formula & space group & case & theory & remark & result \\
\hline
tantalum disilicide & P6222, #180 & Cl_i center, competing low-energy geometry with off-lattice host Si, Cl coordination: 5 Si + 2 Ta, d(Cl–nearest ideal Si site) = 0.87 Å & r2SCAN+rVV10 on rescaled r2SCAN geometries & not checked against measurements & relative energy (above r2SCAN's most stable site, which has Cl next to 6 Si and 2 Ta, host Si displaced off the lattice sites; without zero-point energy) 0.06 eV \\
V2N & P-31m & interstitial B, another low site, B next to 6 V and 2 N, 1.96 Å from the nearest ideal V site & PBEsol on rescaled r2SCAN geometries & not checked against measurements; the lowest interstitial has a host atom off its site, which may take a high barrier to reach & relative energy (above r2SCAN's most stable site, which has B next to 6 V and 1 N, host N displaced off the lattice sites; without zero-point energy) 0.10 eV \\
Mo2C & Pbcn & interstitial N, another low site, N next to 6 Mo and 2 C, 2.07 Å from the nearest ideal Mo site & r2SCAN+rVV10 on rescaled r2SCAN geometries & not checked against measurements; the lowest interstitial has a host atom off its site, which may take a high barrier to reach & relative energy (above r2SCAN's most stable site, which has N next to 6 Mo and 1 C, host C displaced off the lattice sites; without zero-point energy) 0.07 eV \\